{"formula": "RhCu4Ag4", "sg": "I4/mmm", "xc": "rev-vdW-DF2", "average DOS within approximately ±0.2 eV of the Fermi level [states/eV per atom]": 0.371}
{"formula": "Ni2In-type MnNiSi", "case": "at a pressure of 6 GPa", "xc": "SOGGA11", "average DOS within approximately ±0.2 eV of the Fermi level [states/eV per atom]": 0.646, "spin polarization near EF [%]": -5.75, "highest spin moment of any atom [μ_B]": 2.303}
{"formula": "hexagonal Pd2Al3", "sg": "#194", "xc": "r2SCAN", "average DOS within approximately ±0.2 eV of the Fermi level [states/eV per atom]": 0.391}
{"formula": "hexagonal Y3IrAl3SnGe", "sg": "#174", "case": "under uniaxial strain of +1.5% in the [11-20] direction, other dimensions fixed", "xc": "HSE06", "average DOS within approximately ±0.2 eV of the Fermi level [states/eV per atom]": 0.208, "E(ε) − E(0) [meV/atom]": 2.169, "uniaxial tensile stress (negative in compression) [GPa]": 2.216}
{"formula": "orthorhombic CoNiAgCu", "sg": "#25", "case": "+0.5% uniaxial deformation along [001]", "xc": "PBEsol", "average DOS within approximately ±0.2 eV of the Fermi level [states/eV per atom]": 1.141, "avg. Fermi velocity vF [10⁵ m/s]": 2.410, "spin polarization near EF [%]": -65.14, "highest spin moment of any atom [μ_B]": 1.657, "orbital magnetic moment of the most magnetic element [μ_B]": 0.120, "E(ε) − E(0) [meV/atom]": 0.135}
{"formula": "tetragonal Bi2FeScO6", "sg": "#123", "xc": "OFR2", "remark": "doubtful", "average DOS within approximately ±0.2 eV of the Fermi level [states/eV per atom]": 0.490, "highest spin moment of any atom [μ_B]": 1.757}
{"formula": "monoclinic Zr2Co2Cu", "sg": "#15", "xc": "PBEsol", "average DOS within approximately ±0.2 eV of the Fermi level [states/eV per atom]": 1.006}
{"formula": "hexagonal W2TiO6", "sg": "#187", "xc": "HSE06", "average DOS within approximately ±0.2 eV of the Fermi level [states/eV per atom]": 0.178}
{"formula": "tetragonal Hf2OCl5", "sg": "#139", "xc": "PBEsol", "average DOS within approximately ±0.2 eV of the Fermi level [states/eV per atom]": 0.309}
{"formula": "trigonal Mg2Y3Al", "sg": "#164", "xc": "mBEEF", "average DOS within approximately ±0.2 eV of the Fermi level [states/eV per atom]": 0.800}
{"formula": "RuCuCo", "sg": "Pmm2", "xc": "r2SCAN", "average DOS within approximately ±0.2 eV of the Fermi level [states/eV per atom]": 0.808, "spin polarization near EF [%]": -42.26, "highest spin moment of any atom [μ_B]": 2.017}
{"formula": "CoNiW2P4", "sg": "P-3m1", "case": "+3% shear strain between [0001] and [1-100]", "xc": "PBEsol", "average DOS within approximately ±0.2 eV of the Fermi level [states/eV per atom]": 0.317, "E(ε) − E(0) [meV/atom]": 6.367, "stress in shear [GPa]": 5.240}
{"formula": "cubic CaFe3O4", "sg": "#221", "case": "120° spin structure", "xc": "PBEsol", "average DOS within approximately ±0.2 eV of the Fermi level [states/eV per atom]": 0.944, "highest spin moment of any atom [μ_B]": 3.363, "energy difference E − E(ferromagnetic start) [meV per Fe atom]": 153.4}
{"formula": "hexagonal Hf3Rh2PdAl3", "sg": "#189", "case": "(0001) biaxial strain, ε = -1%", "xc": "PBEsol", "average DOS within approximately ±0.2 eV of the Fermi level [states/eV per atom]": 0.450, "mean in-plane normal stress in the tension-positive convention [GPa]": -1.402}
{"formula": "rhombohedral ZrRh4Ga3", "sg": "#166", "xc": "r2SCAN", "average DOS within approximately ±0.2 eV of the Fermi level [states/eV per atom]": 0.533}
{"formula": "Co2PtFe4", "sg": "I4mm", "xc": "r2SCAN", "average DOS within approximately ±0.2 eV of the Fermi level [states/eV per atom]": 0.557, "spin polarization near EF [%]": -54.47, "highest spin moment of any atom [μ_B]": 3.189}
{"formula": "cubic NbCu7", "sg": "#225", "case": "(001) biaxial strain, ε = +0.8%", "xc": "PBEsol", "remark": "doubtful: a missing or small moment may come from starting with too little spin, or none", "average DOS within approximately ±0.2 eV of the Fermi level [states/eV per atom]": 1.016, "highest spin moment of any atom [μ_B]": 0.000}
{"formula": "orthorhombic W4Ru2CoCu", "sg": "#38", "case": "+2% uniaxial deformation along [001]", "xc": "LDA", "average DOS within approximately ±0.2 eV of the Fermi level [states/eV per atom]": 0.761}
{"formula": "triclinic CaAg2PbSSe3", "sg": "#1", "xc": "HSE06", "average DOS within approximately ±0.2 eV of the Fermi level [states/eV per atom]": 0.353}
{"formula": "tetragonal Ti5Nb4Ir", "sg": "#123", "xc": "HSE06", "remark": "doubtful: it relaxed to a cell whose proportions differ from the given one's by over 8%", "average DOS within approximately ±0.2 eV of the Fermi level [states/eV per atom]": 1.066}
{"formula": "orthorhombic CsNaMgPb", "sg": "#40", "case": "-0.75% uniaxial deformation along [001]", "xc": "PBEsol", "remark": "doubtful: the average over energy may be far from the value at the Fermi level itself, and can even change the other way", "average DOS within approximately ±0.2 eV of the Fermi level [states/eV per atom]": 0.374}
{"formula": "tetragonal CrNi6Sn", "sg": "#123", "case": "+1% uniaxial deformation along [001]", "xc": "PBEsol", "average DOS within approximately ±0.2 eV of the Fermi level [states/eV per atom]": 0.916, "spin polarization near EF [%]": 61.74, "highest spin moment of any atom [μ_B]": 1.689, "magnetocrystalline anisotropy energy E_MCA (positive favors an easy axis) [meV/atom]": 0.007, "uniaxial magnetocrystalline anisotropy constant Ku (positive for easy axis) [MJ/m³]": 0.097, "orbital magnetic moment of the most magnetic element [μ_B]": 0.006}
{"formula": "tetragonal Ti2MnIr2CoAl2", "sg": "#115", "xc": "LDA (VWN)", "average DOS within approximately ±0.2 eV of the Fermi level [states/eV per atom]": 0.341, "highest spin moment of any atom [μ_B]": 0.000}
{"formula": "tetragonal Sc3CoAu2", "sg": "#123", "xc": "vdW-DF-C09", "average DOS within approximately ±0.2 eV of the Fermi level [states/eV per atom]": 0.746, "spin polarization near EF [%]": 2.45, "highest spin moment of any atom [μ_B]": 0.564}
{"formula": "monoclinic NbWGe2Si2", "sg": "#12", "xc": "v2-sregTM", "average DOS within approximately ±0.2 eV of the Fermi level [states/eV per atom]": 0.257}
{"formula": "tetragonal Ti3Ru2Fe", "sg": "#123", "case": "at a pressure of 3 GPa", "xc": "OFR2", "average DOS within approximately ±0.2 eV of the Fermi level [states/eV per atom]": 0.266}
{"formula": "orthorhombic YAg4Ga", "sg": "#65", "xc": "PBEsol", "average DOS within approximately ±0.2 eV of the Fermi level [states/eV per atom]": 0.466, "shear modulus (VRH average) [GPa]": 38.46, "aggregate Young's modulus Y (VRH) [GPa]": 102.5, "Poisson's ratio νH in the Hill approximation": 0.332, "longitudinal acoustic velocity (polycrystalline average) [km s⁻¹]": 4.213, "vt (polycrystal) [km s⁻¹]": 2.113}
{"formula": "orthorhombic Rh2GeAs", "sg": "#26", "xc": "HSE12", "average DOS within approximately ±0.2 eV of the Fermi level [states/eV per atom]": 0.112}
{"formula": "tetragonal Hf4Ru5Zn", "sg": "#123", "xc": "vdW-DF3-opt2", "average DOS within approximately ±0.2 eV of the Fermi level [states/eV per atom]": 0.354}
{"formula": "tetragonal SrZn4Sb4", "sg": "#87", "xc": "GAM", "average DOS within approximately ±0.2 eV of the Fermi level [states/eV per atom]": 0.403}
{"formula": "trigonal AsAl3N2P2", "sg": "#156", "xc": "LDA", "average DOS within approximately ±0.2 eV of the Fermi level [states/eV per atom]": 0.286}
{"formula": "rhombohedral GaBiO", "sg": "#166", "xc": "r2SCAN", "average DOS within approximately ±0.2 eV of the Fermi level [states/eV per atom]": 0.328}